## monoclinic hafnium oxide, B$_\text{i}$ defect, net spin 1 μB at charge +2 and 0 μB at charge +1, in a metastable form at charge +2
HSE results
remark: one charge is never the lowest (negative U); such values missed their lab check
luminescence band width at 0 K for capture of an electron by the defect with charge +2: 0.56 eV